First-principles data

Al$_2$Cu$_4$Mg$_3$ (#12) | DFT-r2SCAN | formation energy: -0.23 eV/atom
BaSr$_2$OsO$_8$ (#10) | DFT-r2SCAN | formation energy: -2.10 eV/atom
Sn$_2$Zr$_6$O (#128) | DFT-r2SCAN | formation energy: -0.93 eV/atom
AlCu$_8$ (#139) | DFT-r2SCAN | formation energy: -0.09 eV/atom
perovskite ScTbO$_3$ | DFT-HSE06 | formation energy: -3.70 eV/atom
macedonite (TiPbO$_3$) | r²SCAN+rVV10 | formation energy: -2.60 eV/atom [experimental value: formation enthalpy -286.5 kcal/mol, or -2.485 eV/atom (distorted CaTiO3 type, 298 K)]
Pd$_2$BaSb$_2$ (#129) | DFT-r2SCAN | formation energy: -0.86 eV/atom
La2Ti2O7 (Cmc21) | r²SCAN+rVV10 | formation energy: -3.71 eV/atom
CaAu2Si2 (I4/mmm) | DFT-r2SCAN | formation energy: -0.51 eV/atom
AlGeO3 (P-31m) | r²SCANh | formation energy: -2.48 eV/atom
KMnF4 (P4/mmm) | DFT-HSE06 | formation energy: -2.82 eV/atom
Ni3RuSi2 (P21/m) | DFT-r2SCAN | formation energy: -0.52 eV/atom
PtRhCa$_2$P$_2$ (#26) | DFT-r2SCAN | formation energy: -1.06 eV/atom
TaFeCa$_2$O$_6$ (#11) | DFT-r2SCAN | formation energy: -2.93 eV/atom
double perovskite Ca2FeOsO6 (P21/c) | DFT-r2SCAN | formation energy: -2.25 eV/atom
Sn$_7$Ti$_3$O$_{20}$ (#65) | DFT-r2SCAN | formation energy: -2.28 eV/atom
LaMg2P2 (P-3m1) | DFT-r2SCAN | formation energy: -1.16 eV/atom
Na2CuAs (Cmcm) | r²SCAN+rVV10 | formation energy: -0.45 eV/atom
Rh$_5$Mo (#189) | DFT-r2SCAN | formation energy: -0.17 eV/atom
RbSbS$_3$ (#4) | r²SCAN+rVV10 | formation energy: -0.66 eV/atom
wurtzite-stannite HgCu$_2$SiSe$_4$ | DFT-HSE06 | formation energy: -0.42 eV/atom
CrRu3 (P63/mmc) | DFT-PBEsol | formation energy: 0.01 eV/atom
In$_2$BiTe$_3$ (#164) | r²SCAN+rVV10 | formation energy: -0.33 eV/atom
PbSe2 (Fd-3m) | DFT-r2SCAN | formation energy: -0.11 eV/atom